{"compound": "TiCr4Mo2", "space_group": "No. 166", "method": "SG4", "density of states within about 0.2 eV of the Fermi level [states/eV per atom]": 0.556}
{"compound": "orthorhombic UB2C", "method": "r²SCAN", "density of states within about 0.2 eV of the Fermi level [states/eV per atom]": 1.057}
{"compound": "Cu3Au-type VIr3", "method": "MVS", "density of states within about 0.2 eV of the Fermi level [states/eV per atom]": 0.483, "mean Fermi velocity [10⁵ m/s]": 5.011}
{"compound": "In2Al4Sb3As3", "space_group": "P3m1", "method": "optPBE-vdW", "volume [Å³ per atom]": 29.0}
{"compound": "Ac2HfN2Se2", "space_group": "No. 139", "method": "mBEEF", "remark": "doubtful", "electron effective mass [electron masses]": 0.32}
{"compound": "Lu3CP", "space_group": "No. 63", "method": "GGA-PBEsol", "formation energy [eV per atom]": -0.86}
{"compound": "inverse perovskite Ti3InN", "method": "MS-PBEl", "volume [Å³ per atom]": 14.8}
{"compound": "A-La2O3", "system": "+2.4% shear strain between [0001] and [1-100]", "method": "GGA-PBEsol", "energy relative to the unstrained cell [meV/atom]": 1.877, "shear stress [GPa]": 1.582}
{"compound": "La2YAu3O6", "space_group": "No. 12", "method": "BLYP", "hole mass (harmonic mean over directions) [m_e]": 1.361}
{"compound": "Co2PdSe4", "space_group": "P-1", "system": "C2/m order", "method": "HSE", "calculated band gap [eV]": 0.00}
{"compound": "LaMnSbO6", "space_group": "No. 149", "system": "+1% biaxial strain in the (0001) plane", "method": "HSE", "calculated band gap [eV]": 4.02}
{"compound": "TiSn2S5Se", "space_group": "Cm", "method": "TM", "remark": "doubtful: it includes the strain energy of another functional's geometry", "formation energy [eV per atom]": -0.77}